DFT results

oxygen vacancy with incorporated sulfur near the interface between amorphous Al₂O₃ and the amorphous InGaZnO₄ beneath it (0.4 Å deep in a-Al₂O₃, measured from interface 2) was studied in TASK (remark: one site in one model; a metastable level in HSE06; the defect moves or rebonds away from this site; includes a wider rearrangement of the stack; an unsure charge correction; its depth differs with its charge; the same calculation in HSE06 missed its lab check), where its (+6/+4) charge transition level above the a-InGaZnO₄ VBM equals 0.97 eV.

an O vacancy with 2 added H near the a-SiO₂/a-InGaZnO₄ interface (model 2) (1.2 Å deep in a-InGaZnO₄, measured from interface 1) was studied in TASK (remark: one site in one model; one charge is only metastable; the passivant doesn't stay bonded at the defect; the defect moves or rebonds away from this site; includes a wider rearrangement of the stack; an unsure charge correction; the same calculation in HSE06 missed its lab check), where its (+4/+3) charge transition level above the a-InGaZnO₄ VBM equals 5.88 eV and its (+4/+2) charge transition level above the a-InGaZnO₄ VBM equals 3.16 eV.

C_O near the a-HfO₂/a-InGaZnO₄ interface (0.9 Å deep in a-InGaZnO₄, measured from interface 1) was studied in HSE06 (remark: one site in one model; one charge is only metastable; includes a wider rearrangement of the stack; this method missed its lab check), where its (+4/+3) charge transition level above the a-InGaZnO₄ VBM equals 4.23 eV, its (+2/+1) charge transition level above the a-InGaZnO₄ VBM equals 4.37 eV, its (+2/0) charge transition level above the a-InGaZnO₄ VBM equals 3.70 eV, its (0/-1) charge transition level above the a-InGaZnO₄ VBM equals 5.22 eV and its (0/-2) charge transition level above the a-InGaZnO₄ VBM equals 4.01 eV.